DFT results

r2SCAN gives KB5C (I4/mmm, no. 139) a compression modulus of 155 GPa.
PBE predicts that Sc5SnS4 (R-3m) has a compression modulus of 90 GPa.
r2SCAN gives ScPtP (Pnma, no. 62) a compression modulus of 155 GPa.
PBE gives RhSn (P2_13, no. 198) a compression modulus of 141 GPa.
r2SCAN predicts that filled skutterudite NdOs4Sb12 has a compression modulus of 110 GPa.
r2SCAN+rVV10 gives KC3F (P-3m1, no. 164) a compression modulus of 77 GPa.
r2SCAN gives HfRu3B (P4/mbm, no. 127) a compression modulus of 271 GPa.
r2SCAN+rVV10 gives TlAgS2 (Pna21) a compression modulus of 57 GPa.
In experiments on LiB (P63/mmc), the bulk modulus is 48 GPa. r2SCAN+rVV10 predicts that LiB (P6_3/mmc, no. 194) has a compression modulus of 73 GPa.
r2SCAN+rVV10 gives TlBe2(BO3)F2 (R32, no. 155) a compression modulus of 62 GPa.
r2SCAN gives NbVC2 (R-3m, no. 166) (ISPIN = 1) a compression modulus of 310 GPa.
r2SCAN gives Th(SO4)2 (I-4m2) a compression modulus of 98 GPa.
r2SCAN predicts that Lu2In3 (P4/m, no. 83) has a compression modulus of 64 GPa.
r2SCAN predicts that YAg2Si2 (I4/mmm, no. 139) has a compression modulus of 106 GPa.
r2SCAN gives LiCoAs (P4/nmm) a compression modulus of 74 GPa.
r2SCAN gives HfTi2O2 (Cmmm, no. 65) a compression modulus of 203 GPa.
r2SCAN+U predicts that BaCeF6 (Cmme, no. 67) has a compression modulus of 47 GPa.
PBE predicts that FeP4 (C222_1, no. 20) has a compression modulus of 141 GPa.
r2SCAN gives Ba2Pt8Ag2Zn7 (C2/m, no. 12) a compression modulus of 122 GPa.
r2SCAN predicts that LaRe2Ni9 (R-3m, no. 166) has a compression modulus of 195 GPa.
r2SCAN gives V3Ru3Ir2 (Cmmm, no. 65) a compression modulus of 296 GPa.
PBE gives V4Cr3Sn (Im-3m, no. 229) a compression modulus of 198 GPa.
r2SCAN+rVV10 predicts that LaPtSb (F-43m, no. 216) has a compression modulus of 96 GPa.
r2SCAN predicts that Sc2CoAl4Si2 (I4/mmm, no. 139) has a compression modulus of 110 GPa.
r2SCAN gives NaCrTiO4 (P2/m, no. 10) a compression modulus of 89 GPa.
r2SCAN gives weissbergite (TlSbS2) (P-1) a compression modulus of 20 GPa.
r2SCAN gives YAlF6 (Fm-3m, no. 225) a compression modulus of 100 GPa.
r2SCAN+rVV10 predicts that CsScF4 (P4/mmm) has a compression modulus of 51 GPa.
r2SCAN gives Lu3HgC (Pm-3m, no. 221) a compression modulus of 94 GPa.
PBE gives CeCoSi (P4/nmm, no. 129) a compression modulus of 78 GPa.
r2SCAN gives HfPdGa (P-62m) a compression modulus of 158 GPa.
PBE gives NbPS (Immm, no. 71) a compression modulus of 139 GPa.